DFT results

Calculations on the (01-18) surface of ZnAlBiTe (R3m) with r2SCAN+rVV10 yield a surface energy of 0.51 J/m^2.
Calculations on a (301) slab of Al4Nb2Zr (#139) with r²SCAN yield a surface energy of 2.13 J/m^2.
Calculations on a (110) slab of ordered BiTe0.5Se2.5 (#63) with r2SCAN+rVV10 yield a surface energy of 0.21 J/m^2.
Calculations on the (130) surface of ScNiCu (Cmcm) (no spin) with r²SCAN yield a surface energy of 1.51 J/m^2.
Calculations on the (023) surface of Y2HfO5 (Cmcm) with r²SCAN yield a surface energy of 1.14 J/m^2.
Calculations on a (100) slab of AgTlTe (#62) with r2SCAN+rVV10 yield a surface energy of 0.39 J/m^2.
With r2SCAN+rVV10, we obtain for a (131) slab of In2CuKSe4 (#63) (remark: perhaps lowered by a distortion) a surface energy of 0.42 J/m^2.
Calculations on a (20-21) slab of MnTaGe (#189) with r²SCAN yield a surface energy of 2.00 J/m^2.